First-principles data

ωB97M-V//ωB97X-D3(BJ) gives the gas-phase dissociative electron attachment e⁻ + Si(CH2SiMe3)(OMe)3 → Si(CH2SiMe3)(OMe)2⁻ + OCH3 (remark: not checked against measurements) a thermochemical threshold at 0 K of 3.87 eV.
RPBE gives a Vac_Pd center in Al3Pd2 (space group No. 164) (remark: the same calculation in r2SCAN missed its lab check on diffusion in compounds) an effective defect formation energy in the stoichiometric compound at 300 °C of 0.90 eV.